Benchmark for HfO2 (Pnma)

Bulk modulus: calculated: r2SCAN 179 GPa | lab: 340 GPa (PbCl2 type)